Computed values

Calculations on an O atom (bonded to 3 In and 1 Ga; 3.52 Å from the defect) at an O vacancy (charge +2; the missing O was bonded to 3 In; nearest metals In at 2.4 Å, In at 2.6 Å, In at 2.8 Å, In at 2.8 Å and Ga at 2.9 Å) in amorphous In-Ga oxide (In:Ga = 3:1) with LAK on r2SCAN geometries (remark: such values missed their lab check; a learned potential made the glass) yield a NQCC C_Q for ¹⁷O of 2.30 MHz.
With DFT-r2SCAN, we obtain for an O atom (bonded to 1 Ga and 2 Zn; to 1 Ga and 3 Zn without the defect; 1.96 Å from the defect) at interstitial H (charge +1; as a hydroxyl; nearest metals Ga at 2.4 Å, Ga at 2.5 Å, Ga at 2.6 Å, Zn at 2.9 Å and Zn at 3.1 Å) in amorphous Ga-Zn oxide (Ga:Zn = 1:1) (remark: such values missed their lab check; a learned potential made the glass; includes a lasting rearrangement of the glass) a NQCC C_Q for ¹⁷O of -4.42 MHz and a quadrupolar asymmetry parameter ηQ of 0.85.
Calculations on an O atom (bonded to 4 In at 2.15 to 2.36 Å) in amorphous ternary oxide containing indium and gallium in a mole ratio of 2 to 1 (defect-free, quenched sample 4) with DFT-r2SCAN (remark: such values missed their lab check; a learned potential made the glass) yield a NQCC C_Q for ¹⁷O of 2.65 MHz and a quadrupolar asymmetry parameter ηQ of 0.48.
With LAK on r2SCAN geometries, we obtain for an O atom (bonded to 3 In; 3.09 Å from the defect) at an O vacancy holding one H (charge +1; as H on metal; the missing O was bonded to 2 In, 1 Ga and 1 Zn; nearest metals Zn at 2.0 Å, In at 2.2 Å, In at 2.3 Å, Ga at 2.5 Å and In at 3.3 Å) in amorphous In-Ga-Zn oxide (In:Ga:Zn = 1:2:1) (remark: such values missed their lab check; a learned potential made the glass) a NQCC C_Q for ¹⁷O of 4.80 MHz.
With DFT-r2SCAN, we obtain for an O atom (of a hydroxyl; neighbours Zn at 1.96 Å (which has 4 O), In at 2.30 Å (6 O), In at 2.30 Å (5 O); H at 0.975 Å; 0.98 Å from the defect) at interstitial H (charge +1; as a hydroxyl; nearest metals In at 2.6 Å, Zn at 2.6 Å, In at 2.7 Å, In at 2.7 Å and In at 3.0 Å) in amorphous In-Zn oxide (In:Zn = 2:1) (remark: such values missed their lab check; a learned potential made the glass; includes a lasting rearrangement of the glass) a NQCC C_Q for ¹⁷O of -5.69 MHz and a quadrupolar asymmetry parameter ηQ of 0.23.
Calculations on an O atom (bonded to 3 In and 1 Zn; 3.47 Å from the defect) at interstitial H (charge -1; as a hydroxyl; nearest metals Zn at 2.6 Å, In at 2.8 Å, Ga at 2.8 Å, In at 2.8 Å and Zn at 2.9 Å) in amorphous mixed oxide of indium, gallium and zinc in the atomic proportions 3:1:2 with HSE06 on r2SCAN geometries (remark: such values missed their lab check; a learned potential made the glass; it may ionize in a larger cell; metals trap two of the electrons, and in HSE06 such forms are almost never as stable as charge +1) yield a NQCC C_Q for ¹⁷O of 4.18 MHz.
Calculations on an O atom (bonded to 1 Ga and 2 Zn; 2.02 Å from the defect) at interstitial H (charge -1; as a hydroxyl; nearest metals Zn at 2.4 Å, Zn at 2.5 Å, Ga at 2.6 Å, Zn at 2.7 Å and Ga at 3.2 Å) in amorphous Ga-Zn oxide (Ga:Zn = 1:2) with LAK on r2SCAN geometries (remark: such values missed their lab check; a learned potential made the glass; the structure isn't a minimum in HSE06; metals trap two of the electrons, and in HSE06 such forms are almost never as stable as charge +1; includes a lasting rearrangement of the glass) yield a NQCC C_Q for ¹⁷O of -4.02 MHz.
Calculations on an O atom (bonded to 1 In, 1 Ga and 1 Zn; 1.80 Å from the defect) at interstitial H (charge -1; as a hydroxyl; nearest metals Zn at 2.4 Å, In at 2.5 Å, Zn at 2.6 Å, Zn at 3.0 Å and In at 3.0 Å) in amorphous mixed oxide of indium, gallium and zinc in the atomic proportions 2:1:2 with HSE06 on r2SCAN geometries (remark: such values missed their lab check; a learned potential made the glass; it may ionize in a larger cell; metals trap two of the electrons, and in HSE06 such forms are almost never as stable as charge +1; includes a lasting rearrangement of the glass) yield a NQCC C_Q for ¹⁷O of 3.98 MHz.
With HSE06 on r2SCAN geometries, we obtain for an O atom (bonded to 2 Ga at 1.79 to 1.82 Å) in amorphous ternary oxide containing indium and gallium in a mole ratio of 1 to 5 (defect-free, quenched sample 5) (remark: such values missed their lab check; a learned potential made the glass; the sign means little, as η is near 1) a NQCC C_Q for ¹⁷O of 4.97 MHz.
Calculations on an O atom (bonded to 1 In and 2 Ga; 3.73 Å from the defect) at an O vacancy (charge +2; the missing O was bonded to 1 In and 2 Ga; nearest metals In at 2.2 Å, Ga at 2.4 Å, Ga at 3.2 Å, In at 3.7 Å and Ga at 3.8 Å) in amorphous mixed oxide of indium, gallium and zinc in the atomic proportions 3:2:1 with HSE06 on r2SCAN geometries (remark: such values missed their lab check; a learned potential made the glass) yield a NQCC C_Q for ¹⁷O of 6.02 MHz.
With DFT-r2SCAN, we obtain for an O atom (bonded to 2 Ga and 2 Zn; 3.23 Å from the defect) at an O vacancy holding one H (charge +1; as H on metal; the missing O was bonded to 4 Zn; nearest metals Zn at 1.8 Å, Zn at 2.1 Å, Zn at 2.7 Å, Zn at 2.8 Å and Ga at 3.5 Å) in amorphous mixed oxide of indium, gallium and zinc in the atomic proportions 1:3:6 (remark: such values missed their lab check; a learned potential made the glass) a NQCC C_Q for ¹⁷O of 3.31 MHz and a quadrupolar asymmetry parameter ηQ of 0.72.
Calculations on an O atom (bonded to 3 Ga; 2.45 Å from the defect) at an O vacancy with one H 2.1 Å away (charge -1; as H on metal; the missing O was bonded to 1 In and 2 Ga; the metals nearest to the vacant site are Ga at 1.4 Å, In at 1.7 Å, Ga at 2.5 Å, Ga at 3.4 Å and Ga at 3.4 Å) in amorphous ternary oxide containing indium and gallium in a mole ratio of 1 to 1 with DFT-r2SCAN (remark: such values missed their lab check; a learned potential made the glass; the structure isn't a minimum in HSE06; metals trap two of the electrons, and in HSE06 such forms are almost never as stable as charge +1) yield a NQCC C_Q for ¹⁷O of 5.24 MHz and a quadrupolar asymmetry parameter ηQ of 0.47.
Calculations on an O atom (bonded to 1 Ga and 2 Zn; 3.20 Å from the defect) at interstitial H (charge -1; as a hydroxyl; nearest metals Zn at 2.3 Å, Zn at 2.5 Å, Zn at 2.8 Å, Zn at 3.0 Å and Zn at 3.4 Å) in amorphous ternary oxide containing gallium and zinc in a mole ratio of 1 to 5 with LAK on r2SCAN geometries (remark: such values missed their lab check; a learned potential made the glass; metals trap two of the electrons, and in HSE06 such forms are almost never as stable as charge +1; includes a lasting rearrangement of the glass) yield a NQCC C_Q for ¹⁷O of 4.37 MHz.
With DFT-r2SCAN, we obtain for an O atom (bonded to 3 In and 1 Ga; 3.67 Å from the defect) at interstitial H (charge +1; as a hydroxyl; nearest metals In at 2.5 Å, In at 2.6 Å, Ga at 2.6 Å, Zn at 2.7 Å and In at 2.7 Å) in amorphous mixed oxide of indium, gallium and zinc in the atomic proportions 2:1:3 (remark: such values missed their lab check; a learned potential made the glass) a NQCC C_Q for ¹⁷O of 3.49 MHz and a quadrupolar asymmetry parameter ηQ of 0.85.
With HSE06 on r2SCAN geometries, we obtain for an O atom (bonded to 2 In and 2 Zn; 2.65 Å from the defect) at an O vacancy with one H 2.7 Å away (charge -1; as H on metal; the missing O was bonded to 1 In and 3 Zn; the metals nearest to the vacant site are Zn at 1.6 Å, Zn at 1.8 Å, In at 2.0 Å, Zn at 2.2 Å and Zn at 3.1 Å) in amorphous In-Ga-Zn oxide (In:Ga:Zn = 5:1:6) (remark: such values missed their lab check; a learned potential made the glass; it may ionize in a larger cell; metals trap two of the electrons, and in HSE06 such forms are almost never as stable as charge +1) a NQCC C_Q for ¹⁷O of 2.09 MHz.
With LAK on r2SCAN geometries, we obtain for an O atom (bonded to 2 In and 2 Zn; 2.57 Å from the defect) at an O vacancy with one H 2.1 Å away (charge -1; as H on metal; the missing O was bonded to 1 In and 3 Zn; the metals nearest to the vacant site are Zn at 1.6 Å, Zn at 1.9 Å, In at 2.0 Å, Zn at 2.7 Å and Zn at 3.3 Å) in amorphous mixed oxide of indium, gallium and zinc in the atomic proportions 3:1:1 (remark: such values missed their lab check; a learned potential made the glass; it may ionize in a larger cell; metals trap two of the electrons, and in HSE06 such forms are almost never as stable as charge +1) a NQCC C_Q for ¹⁷O of 4.70 MHz.
With HSE06 on r2SCAN geometries, we obtain for an O atom (bonded to 1 In and 3 Zn; 3.30 Å from the defect) at an O vacancy (charge +2; the missing O was bonded to 2 In and 2 Zn; nearest metals Zn at 2.1 Å, Zn at 2.2 Å, In at 2.3 Å, In at 2.8 Å and In at 3.3 Å) in amorphous ternary oxide containing indium and zinc in a mole ratio of 1 to 1 (remark: such values missed their lab check; a learned potential made the glass) a NQCC C_Q for ¹⁷O of 3.87 MHz.
With HSE06 on r2SCAN geometries, we obtain for an O atom (bonded to 2 Ga and 1 Zn at 1.81 to 2.27 Å) in amorphous Ga-Zn oxide (Ga:Zn = 5:1) (defect-free, quenched sample 6) (remark: such values missed their lab check; a learned potential made the glass; the sign means little, as η is near 1) a NQCC C_Q for ¹⁷O of -3.89 MHz.
With DFT-r2SCAN, we obtain for an O atom (bonded to 1 In and 3 Zn; 3.01 Å from the defect) at an O vacancy (charge +2; the missing O was bonded to 2 In and 1 Zn; nearest metals In at 2.4 Å, In at 2.4 Å, Zn at 2.7 Å, Zn at 3.0 Å and Zn at 3.4 Å) in amorphous ternary oxide containing indium and zinc in a mole ratio of 1 to 3 (remark: such values missed their lab check; a learned potential made the glass) a NQCC C_Q for ¹⁷O of 2.41 MHz and a quadrupolar asymmetry parameter ηQ of 0.75.
With LAK on r2SCAN geometries, we obtain for an O atom (bonded to 2 In and 2 Zn; to 2 In and 1 Ga without the defect; 3.05 Å from the defect) at interstitial H (charge -1; as a hydroxyl; nearest metals Ga at 2.3 Å, Zn at 2.4 Å, Zn at 2.7 Å, In at 2.8 Å and Ga at 2.8 Å) in amorphous mixed oxide of indium, gallium and zinc in the atomic proportions 1:3:2 (remark: such values missed their lab check; a learned potential made the glass; metals trap two of the electrons, and in HSE06 such forms are almost never as stable as charge +1; includes a lasting rearrangement of the glass; the sign means little, as η is near 1) a NQCC C_Q for ¹⁷O of -3.59 MHz.
Calculations on an O atom (bonded to 1 In and 3 Ga; to 1 In and 2 Ga without the defect; 3.28 Å from the defect) at an O vacancy holding two H (charge +2; as one H on metal and a hydroxyl; the missing O was bonded to 2 In and 1 Ga; nearest metals Ga at 1.9 Å, In at 2.3 Å, In at 2.4 Å, In at 3.4 Å and Ga at 3.5 Å) in amorphous ternary oxide containing indium and gallium in a mole ratio of 1 to 2 with LAK on r2SCAN geometries (remark: such values missed their lab check; a learned potential made the glass; includes a lasting rearrangement of the glass) yield a NQCC C_Q for ¹⁷O of 3.92 MHz.
With HSE06 on r2SCAN geometries, we obtain for an O atom (bonded to 1 In and 2 Ga at 1.86 to 2.08 Å) in amorphous mixed oxide of indium, gallium and zinc in the atomic proportions 2:3:1 (defect-free, quenched sample 3) (remark: such values missed their lab check; a learned potential made the glass) a NQCC C_Q for ¹⁷O of 4.56 MHz.
Calculations on an O atom (bonded to 3 Ga; 3.33 Å from the defect) at an O vacancy holding two H (charge 0; as two H on metals; the missing O was bonded to 3 Ga; nearest metals Ga at 2.1 Å, Ga at 2.3 Å, Ga at 2.9 Å, Zn at 3.0 Å and Ga at 3.2 Å) in amorphous mixed oxide of indium, gallium and zinc in the atomic proportions 1:4:1 with HSE06 on r2SCAN geometries (remark: such values missed their lab check; a learned potential made the glass; includes a lasting rearrangement of the glass) yield a NQCC C_Q for ¹⁷O of 6.09 MHz.
With DFT-r2SCAN, we obtain for an O atom (bonded to 3 In and 1 Zn; 3.00 Å from the defect) at an O vacancy (charge 0; the missing O was bonded to 3 In and 2 Zn; nearest metals In at 1.5 Å, In at 2.3 Å, In at 2.4 Å, Zn at 2.4 Å and Zn at 2.5 Å) in amorphous In-Ga-Zn oxide (In:Ga:Zn = 4:1:1) (remark: such values missed their lab check; a learned potential made the glass) a NQCC C_Q for ¹⁷O of -1.69 MHz and a quadrupolar asymmetry parameter ηQ of 0.80.
With DFT-r2SCAN, we obtain for an O atom (bonded to 3 Ga; 2.39 Å from the defect) at an O vacancy (charge +2; the missing O was bonded to 3 Ga; nearest metals Ga at 1.9 Å, Ga at 2.2 Å, Ga at 2.9 Å, Ga at 3.0 Å and Ga at 3.2 Å) in Ga2O3 with an amorphous structure (remark: such values missed their lab check; a learned potential made the glass; includes a lasting rearrangement of the glass) a NQCC C_Q for ¹⁷O of 6.76 MHz and a quadrupolar asymmetry parameter ηQ of 0.45.
Calculations on an O atom (bonded to 2 Ga and 1 Zn; 3.70 Å from the defect) at an O vacancy with one H 3.1 Å away (charge -1; as H on metal; the missing O was bonded to 1 In, 1 Ga and 2 Zn; the metals nearest to the vacant site are In at 1.7 Å, In at 2.1 Å, Zn at 2.2 Å, Ga at 2.7 Å and Zn at 3.2 Å) in amorphous mixed oxide of indium, gallium and zinc in the atomic proportions 1:1:2 with LAK on r2SCAN geometries (remark: such values missed their lab check; a learned potential made the glass; metals trap two of the electrons, and in HSE06 such forms are almost never as stable as charge +1; includes a lasting rearrangement of the glass) yield a NQCC C_Q for ¹⁷O of 3.87 MHz.
With DFT-r2SCAN, we obtain for an O atom (bonded to 3 In; 3.95 Å from the defect) at an O vacancy (charge +2; the missing O was bonded to 3 In; nearest metals In at 2.3 Å, In at 2.4 Å, In at 3.3 Å, In at 3.4 Å and In at 4.0 Å) in In2O3 with an amorphous structure (remark: such values missed their lab check; a learned potential made the glass; includes a lasting rearrangement of the glass) a NQCC C_Q for ¹⁷O of 5.46 MHz and a quadrupolar asymmetry parameter ηQ of 0.43.
Calculations on an O atom (bonded to 1 In and 3 Zn; 3.15 Å from the defect) at an O vacancy with one H 2.6 Å away (charge +1; as H on metal; the missing O was bonded to 1 In and 3 Zn; the metals nearest to the vacant site are Zn at 2.4 Å, Zn at 2.6 Å, Zn at 2.7 Å, In at 2.9 Å and Zn at 3.1 Å) in amorphous ternary oxide containing indium and zinc in a mole ratio of 1 to 5 with LAK on r2SCAN geometries (remark: such values missed their lab check; a learned potential made the glass; includes a lasting rearrangement of the glass) yield a NQCC C_Q for ¹⁷O of -2.02 MHz.
Calculations on an O atom (bonded to 1 In and 2 Zn; 2.59 Å from the defect) at an O vacancy (charge +2; the missing O was bonded to 1 In and 2 Zn; nearest metals Zn at 2.0 Å, Zn at 2.1 Å, In at 2.3 Å, Zn at 3.2 Å and In at 3.6 Å) in amorphous ternary oxide containing indium and zinc in a mole ratio of 5 to 1 with DFT-r2SCAN (remark: such values missed their lab check; a learned potential made the glass; the sign means little, as η is near 1) yield a NQCC C_Q for ¹⁷O of 4.22 MHz and a quadrupolar asymmetry parameter ηQ of 0.92.
With DFT-r2SCAN, we obtain for an O atom (bonded to 1 In, 1 Ga and 2 Zn; 2.54 Å from the defect) at an O vacancy (charge +2; the missing O was bonded to 1 In, 1 Ga and 2 Zn; nearest metals Zn at 1.9 Å, Ga at 2.2 Å, In at 2.6 Å, Zn at 2.7 Å and Zn at 3.0 Å) in a-InGaZnO4 at a low density of 4.75 g/cm³ (remark: such values missed their lab check; a learned potential made the glass; includes a lasting rearrangement of the glass; the sign means little, as η is near 1) a NQCC C_Q for ¹⁷O of -1.04 MHz and a quadrupolar asymmetry parameter ηQ of 0.90.